DFT results

formula; symmetry; system; theory; remark; result
iridium; Fm-3m, no. 225; cleavage along a (111) plane doped with Cr at Ir sites, 3.91 Cr atoms/nm² (1 per 4 primitive surface cells), charge-neutral supercell, cleaved between atomic layers 2.22 Å apart; r2SCAN; r2SCAN probably overstates the clean faces' magnetism; "rigid-body separation energy E_sep at a crack opening of 0.25 Å 0.553 J/m^2; rigid-body separation energy E_sep at a crack opening of 0.45 Å 1.361 J/m^2; rigid-body separation energy E_sep at a crack opening of 0.65 Å 2.189 J/m^2; rigid-body separation energy E_sep at a crack opening of 0.9 Å 3.082 J/m^2; rigid-body separation energy E_sep at a crack opening of 1.4 Å 4.264 J/m^2; rigid-body separation energy E_sep at a crack opening of 2.2 Å 5.023 J/m^2"
lithium niobate; R3c, no. 161; decohesion between adjacent (10-10) planes, LiNbO3-type structure, a corrugated cut whose sides interlock by 0.24 Å, with O outermost on one side and Li and O on the other; r2SCAN; may depend on the slab's thickness; ideal work of separation (rigid, fully separated) 5.548 J/m^2
MoTe2; P63/mmc; cleavage on the (0001) plane, 2H polytype, cut between atomic planes 3.52 Å apart, with Te outermost on both sides; r2SCAN+rVV10; -; "rigid-body separation energy E_sep at a crack opening of 0.15 Å 0.006 J/m^2; rigid-body separation energy E_sep at a crack opening of 0.3 Å 0.020 J/m^2; rigid-body separation energy E_sep at a crack opening of 0.45 Å 0.040 J/m^2; rigid-body separation energy E_sep at a crack opening of 0.6 Å 0.062 J/m^2; rigid-body separation energy E_sep at a crack opening of 0.74 Å 0.084 J/m^2; rigid-body separation energy E_sep at a crack opening of 0.8 Å 0.094 J/m^2"